Computed values

The (0001) surface of Ba3MgTa2O9 (space group P-3m1) (ending in half a plane of Mg over Ba) was studied in r2SCAN meta-GGA, where its empty surface states below conduction bottom equals 0.75 eV and its tensile surface stress averaged over directions equals -1.4 N/m.